formula	system	method	remark	E(+1/0) − EV, with EV of In0.5Ga0.5As [eV]	E(+1/-1) − EV, with EV of In0.5Ga0.5As [eV]	E(0/-1) − EV, with EV of In0.5Ga0.5As [eV]
near-interface V_As in a pseudomorphic In0.5Al0.5As/In0.5Ga0.5As(001) heterostructure	5.1 Å into In0.5Al0.5As from interface 1, local environment 2 Al + 2 In	r²SCAN	one site in one model; one charge is only metastable; the same calculation in HSE06 missed its lab check	0.58	0.53	0.48